DFT results

[HSE06 on r2SCAN geometries] amorphous InGaZnO4 of low density (5.53 g/cm³), Zn atom (neighbours O at 1.99, 2.01, 2.01 and 2.05 Å; nearest metal Ga at 2.87 Å; 1.87 Å from the defect) at an O vacancy (charge +1; the missing O was bonded to 1 In, 1 Ga and 1 Zn; nearest metals Ga at 1.7 Å, Zn at 1.9 Å, In at 2.3 Å, Ga at 2.8 Å and Ga at 3.3 Å) (remark: a learned potential made the glass; this form is never the stable one in HSE06): net s spin on the atom (in its PAW sphere) = 0.012 electrons, net p spin on the atom (in its PAW sphere) = 0.023 electrons, net d spin on the atom (in its PAW sphere) = 0.020 electrons